First-principles data

pristine hexagonal La2O3(0001), F atom (bonded to 3 La of the surface; F-surface La 2.38 to 2.55 Å) of reacted NF3 (split into NO (with O from the slab, on La and O) and 3 × F (on La)), 0.83 nm⁻² coverage
functional: HSE06 ΔSCF on r2SCAN+rVV10 geometries
remark: its lab check passed, but had no case like this; other products may be lower; a little less sure, as it converged slowly
F 1s core ionization energy (relative to the vacuum level of the surface with no adsorbate, calibrated using one experimental peak): 689.12 eV

the reaction cyclo[C(O)CHCH2CHCHCHCHCH]* + O* → cyclo[C(O)CCH2CHCHCHCHCH]* + OH* on Rh(100)
functional: harmonic transition-state theory on rev-vdW-DF2
remark: this method missed its lab check on barriers
200 °C forward rate constant per site at unit coverages, log10(k/s⁻¹): 3.2
300 °C forward rate constant per site at unit coverages, log10(k/s⁻¹): 4.8
400 °C forward rate constant per site at unit coverages, log10(k/s⁻¹): 5.9
log₁₀(k_−1/s⁻¹), reverse step, per site with θ = 1 for each reacting adsorbate, T = 300 °C: 8.4

the reaction Hf(NH)F* → HfF* + NH* on Hf/N-terminated HfN(100)
functional: rev-vdW-DF2
remark: the saddle has no imaginary mode on a rigid slab
breaking Hf-N bond distance at the TS: 4.07 Å
q_ads(TS), net Bader charge: -1.09 e
zero-point energy correction to the forward activation energy: -0.03 eV

a single Zr adatom at a close-packed step of Nb(110)
functional: r2SCAN+rVV10
remark: this method missed its lab check on metal adatoms; the slab's magnetism may be an artefact
adatom binding energy at the foot of the step, relative to the free atom (negative if bound): -6.280 eV

β-Si3N4(0001) with mixed NH2 (6.0 per nm²) and NH (6.0 per nm²) termination, reaction N-H* + NiCp2 → N-Ni(C5H5)* + CpH (first ligand exchange), in-plane supercell area 1.50 nm²
functional: rev-vdW-DF2//r2SCAN+rVV10
remark: not checked against measurements; a second program differs on some of this step's energies
E_rxn (separated products vs. separated reactants): 0.89 eV
product-complex energy relative to the separated reactants (products adsorbed, not yet desorbed): 0.57 eV
product desorption energy: 0.32 eV

alpha-aluminium oxide (space group R-3c, No. 167), Os_{Al} defect, charge +1, spin 1, about C1 symmetry, nucleus: Al with 6 O at 1.83 to 2.00 Å, 2.87 Å from the atom with the most spin
functional: DD-PBE0 on HSE06 geometries
remark: not fully relaxed; the isotropic part lacks core polarization
isotropic ²⁷Al HFCC: 8.55 MHz
²⁷Al dipolar hyperfine coupling b (A∥ = a_iso + 2b): 0.93 MHz

In-Ga-Zn oxide (amorphous, 1:1:4 metal atomic ratio), O vacancy with one H 2.2 Å away (charge 0; as H on metal; the missing O was bonded to 4 Zn; the metals nearest to the vacant site are Zn at 1.5 Å, Zn at 2.3 Å, Zn at 2.9 Å, Zn at 3.1 Å and Zn at 3.2 Å)
functional: DFT (r2SCAN)
remark: not checked against measurements; a learned potential made the glass; it may ionize in a larger cell; this form is never the stable one in HSE06
In, Ga and H hyperfine-induced ESR width (SD of the full spectrum about its centre): 8.3 mT
standard deviation of the full EPR spectrum due to In, Ga and H hyperfine splittings excluding the largest-contributing nucleus: 7.2 mT
spin participation ratio (as a fraction of a cell of about 160 atoms): 0.053

bare SnO2(110) in the rutile structure, ordered monolayer of the thiol C6HF5S (R-SH → RS* + H*, R = pentafluorophenyl, H* on a surface anion), molecules packed at 3.11 per nm², 2 to a cell
functional: BEEF-vdW on rev-vdW-DF2 geometries
remark: not checked against measurements; sensitive to the slab's thickness
SAM formation energy per molecule vs the unfunctionalized surface and gas-phase precursor (negative if exothermic): -1.64 eV

bare Co(0001) surface, Cl atom (bonded to 3 Co of the surface; one of 4 alike) of reacted SnCl4 (split into Sn (on Co) and 4 × Cl (on Co)), 1.19 nm⁻² coverage
functional: r2SCAN+rVV10
remark: other products may be lower
shortest Cl–Co bond length to the surface: 2.33 Å
longest Cl–Co bond length to the surface: 2.35 Å
z − z(top heavy atom of the adsorbate-free surface): 1.9 Å

Nb7B4C4 (space group Immm, No. 71), structure optimized with r2SCAN, axes chosen so that c > b > a
functional: hybrid DFT (HSE06)
ρ₀λ product along a (constant mean free path approximation): 13.8 ×10⁻¹⁶ Ω m²
ρ₀λ product along b (constant mean free path approximation): 16.6 ×10⁻¹⁶ Ω m²
(ρ₀λ)_c, constant mean free path: 60.1 ×10⁻¹⁶ Ω m²
ρ0λ from the directionally averaged conductivity in the constant-mean-free-path approximation: 20.1 ×10⁻¹⁶ Ω m²

hafnium(IV) silicate (space group I41/amd, No. 141), H_{i}–Y_{Hf}, most stable geometry for each charge state
functional: HSEsol
remark: the pair may not be bound; not checked against measurements
(-2/0) thermodynamic transition level above the valence band edge: 5.19 eV
pressure dependence of the (0/-2) level above EV, d(ET − EV)/dP: 8 meV/GPa
d[EC − ε(0/-2)]/dP: 15 meV/GPa

O vacancy near the interface of amorphous HfO2 on monolayer WS2, 3.2 Å into the amorphous HfO2 from interface 1, total charge 0, reaction: among the atoms of the O vacancy + H2, a step that breaks Hf-H and forms Hf-H
functional: HISS
remark: one path at one site in one model; a more direct path may be much lower; a doubtful saddle; no saddle lies above both ends; not checked against measurements
transition-state energy relative to the isolated neutral site and gas-phase H2: -0.26 eV

Mo_i in amorphous GeO2, charge: 0, configurational average over supercells
functional: HSE06 on r2SCAN geometries
remark: not checked against measurements; a learned potential made the glass; a saddle is unconfirmed; a lower path may be missing
migration energy barrier to a distance of 10 Å, referenced to the lowest site: 4.35 eV

amorphous Co65Ti35, melt-quenched, begun with parallel moments
functional: DFT (PBEsol)
remark: a learned potential made the glass
minimum Ti–Ti pair distance r_min: 2.62 Å
minimum Ti–Co interatomic distance: 2.20 Å
minimum Co–Co pair distance r_min: 2.16 Å

Si(100)-(2×1), with one F on each dimer atom, O atom (in O2Ru; bonded to Ru) of reacted RuO4 (split into O2Ru (on Si) and 2 × O (on Si)), coverage 0.85 per nm²
functional: HSE06 ΔSCF on r2SCAN+rVV10 geometries
remark: its lab check passed, but had no case like this; other products may be lower; less sure, as electrons probably drifted into a level that the hole pulls down
O 1s core ionization energy (relative to the vacuum level of the surface with no adsorbate, calibrated using one experimental peak): 536.65 eV

amorphous In-Ga-Zn oxide (In:Ga:Zn = 1:3:2), Ga atom (neighbours O at 1.82, 1.84 and 1.86 Å; H at 1.60 Å; nearest metal Zn at 2.99 Å; 1.6 Å from the defect) at an O vacancy with one H 2.2 Å away (charge -1; as H on metal; the missing O was bonded to 3 Ga; the metals nearest to the vacant site are Ga at 1.6 Å, Ga at 1.6 Å, Ga at 2.5 Å, Ga at 3.2 Å and Ga at 3.3 Å)
functional: DFT (r2SCAN)
remark: not checked against measurements; a learned potential made the glass; metals trap two of the electrons, and in HSE06 such forms are almost never as stable as charge +1; without the cell's charged background, about 0.2 eV higher per unit of positive charge; with the core hole its sign may differ
ΔEB(Ga 1s, initial state) with respect to the pristine-film Ga average: -0.13 eV
defect-induced initial-state shift in the Ga 1s binding energy of the same atom: -0.40 eV

amorphous Ga-Zn oxide (Ga:Zn = 2:1), O atom (bonded to 2 Ga and 1 Zn; 3.71 Å from the defect) at interstitial H (charge -1; as a hydroxyl; nearest metals Zn at 2.3 Å, Ga at 2.4 Å, Ga at 2.5 Å, Zn at 2.6 Å and Ga at 3.3 Å)
functional: HSE06 on r2SCAN geometries
remark: such values missed their lab check; a learned potential made the glass; it may ionize in a larger cell; metals trap two of the electrons
¹⁷O NMR quadrupolar coupling parameter C_Q: 4.12 MHz

alpha-quartz SiO2 (space group P3221), S on O's site next to Sn on Si's site, charge +1, spin 1/2, about C1 symmetry, nucleus: O with 1 Si at 1.62 Å and 1 Sn at 1.91 Å, 3.04 Å from the atom with the most spin
functional: hybrid DFT (HSE06)
principal component of A(¹⁷O) with the smallest absolute value: -2.29 MHz
¹⁷O A-tensor eigenvalue of intermediate magnitude: -2.86 MHz
¹⁷O A-tensor eigenvalue of largest magnitude: -17.0 MHz
core contribution to the ¹⁷O Fermi contact term: 3.51 MHz

2H-aluminium nitride, O_{N}–C_{N}, charge -1, spin 1/2, about Cs symmetry, nucleus: N with 4 Al at 1.87 to 1.90 Å, 1.9 Å from the atom with the most spin, mean of 2 alike
functional: r2SCAN on HSE06 geometries
remark: this charge is never the stable one
N↑ − N↓ in the atom's Voronoi cell: 0.052 electrons

monoclinic gallia, Fe_{Ga}–Be_{Ga}, C1-symmetry pair on gallium sites with coordination numbers 4 and 6, Q = +1 e
functional: HSE06 at r2SCAN's lattice
⟨d(Be–O)⟩ over 3 O neighbors of the defect Be: 1.580 Å

shorted metal-ferroelectric-metal structure of Pca2_1 ZrO2(001) with Ti-terminated TiN(111) as top and bottom electrodes, 8 cation planes thick, rock-salt TiN strained to fit the film, abrupt single-domain model, polarization counted from cubic fluorite, with 1/2 O removed and 1/2 N added for each outermost cation at its top interface, at the bottom electrode
functional: TASK on r2SCAN+rVV10 geometries
remark: the same calculation in r2SCAN+rVV10 missed its lab check; a band edge is near the Fermi level in r2SCAN+rVV10, so carriers may spill into the film; electrons in the film probably pin an interface's barrier; includes any change in the interface's bonding
n-type SBH difference between polarization states (away from minus toward the electrode): 0.82 eV

amorphous In-Ga-Zn oxide (In:Ga:Zn = 5:1:6), Zn atom (with a share of the trapped electrons; neighbours O at 1.93, 2.08 and 2.13 Å; nearest metal Zn at 2.46 Å; 1.64 Å from the defect) at an O vacancy with one H 2.7 Å away (charge -1; as H on metal; the missing O was bonded to 1 In and 3 Zn; the metals nearest to the vacant site are Zn at 1.6 Å, Zn at 1.8 Å, In at 2.0 Å, Zn at 2.2 Å and Zn at 3.1 Å)
functional: LAK on r2SCAN geometries
remark: such values missed their lab check; a learned potential made the glass; it may ionize in a larger cell; metals trap two of the electrons, and in HSE06 such forms are almost never as stable as charge +1
nuclear quadrupole coupling constant C_Q of ⁶⁷Zn: -17.7 MHz
ηQ: 0.83

polar orthorhombic hafnium dioxide (space group Pca21, No. 29), Ti_{Hf}–F_{O}, charge -1, spin 1, on the O site with 3 Hf at a mean 2.10 Å, about C1 symmetry, nucleus: Hf with 7 O at 2.06 to 2.29 Å, 3.48 Å from the atom with the most spin
functional: hybrid DFT (HSE06)
remark: the electron may be partly the host's own
N↑ − N↓ in the atom's Voronoi cell: 0.004 electrons
d-projected spin magnetization within the atom's PAW sphere: 0.003 electrons

single S adatom on the bare wurtzite ZnO(10-10) surface
functional: transition-state theory on r2SCAN+rVV10
remark: this method missed its lab check on barriers; assumes that the spin changes freely along the path
hop frequency per pathway in the second easiest direction at 25 °C: 3.8e-11 s⁻¹
hop frequency per pathway in the second easiest direction at 100 °C: 1.9e-06 s⁻¹
hop frequency per pathway in the second easiest direction at 250 °C: 0.44 s⁻¹
hop frequency per pathway in the second easiest direction at 400 °C: 410 s⁻¹

In-Ga-Zn oxide (amorphous, 1:4:1 metal atomic ratio), O atom (bonded to 1 In and 2 Ga at 1.84 to 2.16 Å), defect-free quenched configuration #5
functional: r2SCAN with semicore states
remark: such values missed their lab check; a learned potential made the glass
¹⁷O NMR quadrupolar coupling parameter C_Q: 6.13 MHz

the reaction SiBr3Cl* → SiBr2Cl* + Br* on Mo/Si-terminated tetragonal MoSi2(110)
functional: r2SCAN+rVV10//rev-vdW-DF2
remark: the same calculation in rev-vdW-DF2 missed its lab check; the barrier may be too low, as DFT didn't follow the whole path
activation barrier relative to the adsorbed reactant: 0.23 eV
apparent activation energy relative to the gas-phase reactant: -2.07 eV

gas-phase ligand exchange MoOCl4 + CH3C(O)OH → MoO(CH3C(O)O)Cl3 + HCl
functional: ωB97M-V//ωB97X-D3(BJ)
Eckart transmission coefficient for the highest-energy transition state at 100 °C: 1
Eckart transmission coefficient for the highest-energy transition state at 200 °C: 1
Eckart transmission coefficient for the highest-energy transition state at 300 °C: 1
Eckart transmission coefficient for the highest-energy transition state at 400 °C: 1

bixbyite yttrium(III) oxide, Sb_{Y} defect, charge -3, spin 1/2, on the Y site with 6 O at a mean 2.28 Å, about C2 symmetry, nucleus: O with 3 Y at 2.12 to 2.19 Å, 3.32 Å from the atom with the most spin, mean of 2 alike
functional: hybrid DFT (HSE06)
remark: this charge is never the stable one
isotropic hyperfine interaction with the oxygen-17 nucleus: -3.65 MHz
axial component of the ¹⁷O hyperfine tensor, (A∥ − A_iso)/2: -0.85 MHz
N↑ − N↓ in the atom's Voronoi cell: 0.009 electrons
PAW-sphere p spin population of the atom: 0.003 electrons

amorphous In-Zn-O with In:Zn = 1:3, Zn atom (bonded to 4 O; 3.42 Å from the defect) at an O vacancy (charge 0; the missing O was bonded to 2 In and 1 Zn; nearest metals In at 2.0 Å, In at 2.1 Å, Zn at 2.6 Å, Zn at 2.8 Å and Zn at 3.4 Å)
functional: LAK on r2SCAN geometries
remark: such values missed their lab check; a learned potential made the glass; it may ionize in a larger cell
nuclear quadrupole coupling constant C_Q of ⁶⁷Zn: 18.4 MHz

amorphous Ga-Zn-O with Ga:Zn = 5:1, Zn atom (bonded to 4 O; 3.61 Å from the defect) at interstitial H (charge -1; as H on metal; nearest metals Ga at 1.6 Å, Ga at 1.6 Å, Ga at 2.9 Å, Ga at 3.0 Å and Ga at 3.3 Å)
functional: DFT (r2SCAN)
remark: not checked against measurements; a learned potential made the glass; usually not the lowest form at this charge; without the cell's charged background, about 0.2 eV higher per unit of positive charge; with the core hole its sign may differ
ΔEB(Zn 1s, initial state) with respect to the pristine-film Zn average: -0.28 eV
defect-induced initial-state shift in the Zn 1s binding energy of the same atom: -0.20 eV

first-order saddle point on the gas-phase protolysis pathway from Ti(OH)2Br2 + H2O to Ti(OH)3Br + HBr, singlet reaction channel
functional: ωB97X-D3(BJ)
magnitude of ν_imag: 655 cm^-1
Hirshfeld charge of the first reactant fragment: -0.07 e

GaP (space group F-43m) doped with 7.7×10²⁰ cm⁻³ Cd occupying 3.12% of the Ga sublattice, periodic charge-neutral doping, pristine r2SCAN lattice constants
functional: DFT (r2SCAN)
remark: not checked against measurements
Δ(EV − EF) due to SOC for the undoped host with rigid bands at the same hole concentration p: 0.026 eV